First-principles data

We ran r²SCAN's bands fitted to HSE06's (with spin-orbit coupling) on Zn₂BiSb₃ [P4₁] (temperature: 600, bands: hse06, carriers: electrons, doping: 19) and found that its Eg used (HSE06+SOC) is 1.04 eV.